compound, case, theory, remark, result
aqueous cleavage of the Ge-O bond of GeH2(GeH3)-OH (a cluster model of germanium) by HF with H3O⁺, "microsolvated by 3 additional H2O, c(preassociated etchant) = 1 mol/L, associative path", r2SCAN-D4/SMD//B3LYP-D4, this method missed its lab check, "Gibbs energy of the reactant complex relative to the separated reactants (25 °C) 14.5 kJ/mol; Gibbs energy of the intermediate relative to the separated reactants (adduct, 25 °C) 10.9 kJ/mol; Gibbs energy of the product complex relative to the separated reactants (25 °C) 3.1 kJ/mol"
NH3-facilitated reaction of water with Si(OH)3-F that breaks the Si–F bond in aqueous solution, "3 additional explicit water molecules, 1 M etchant, associative mechanism", ωB97M-V/SMD//B3LYP-D4, this method missed its lab check, "Gibbs energy of the reactant complex relative to the separated reactants (25 °C) 14.3 kJ/mol; Gibbs energy of the first transition state relative to the separated reactants (Si-O forms, 25 °C) 36.5 kJ/mol; Gibbs energy of the first intermediate relative to the separated reactants (adduct, 25 °C) 24.2 kJ/mol; Gibbs energy of the second transition state relative to the separated reactants (H transfer, 25 °C) 29.4 kJ/mol; Gibbs energy of the second intermediate relative to the separated reactants (adduct, 25 °C) 10.9 kJ/mol; Gibbs energy of the third transition state relative to the separated reactants (Si-F breaks, 25 °C) 30.9 kJ/mol"
the aqueous cleavage of the Si-C bond of SiF3-CH2SiH3 (a cluster model of SiC or SiCO) by acid hydrolysis with H3O⁺, "3 further explicit waters, etchant at 1 mol/L, associative path", ωB97M-V/SMD//B3LYP-D4, "this method missed its lab check; probably too high, as the hydronium must stay beside the bond", "Gibbs energy of the reactant complex relative to the separated reactants (25 °C) 38.1 kJ/mol; Gibbs energy of the intermediate relative to the separated reactants (adduct, 25 °C) 65.2 kJ/mol; Gibbs energy of the second transition state relative to the separated reactants (Si-O forms, Si-C breaks and 3 H transfers, 25 °C) 182.1 kJ/mol; Gibbs energy of the product complex relative to the separated reactants (25 °C) -22.4 kJ/mol"
hydrolysis of the Si-Si bond in SiH2(SiH3)-SiH3 (a cluster model of silicon) in aqueous solution, "pure water, 3 explicit water molecules added, direct reaction, no adduct formed", LC-ωPBE-D3(BJ)/SMD//B3LYP-D4, this method missed its lab check, "Gibbs energy of the reactant complex relative to the separated reactants (25 °C) 18.1 kJ/mol; Gibbs energy of the transition state relative to the separated reactants (Si-O forms, Si-Si breaks and 4 H transfers, 25 °C) 140.4 kJ/mol; Gibbs energy of the product complex relative to the separated reactants (25 °C) -34.7 kJ/mol"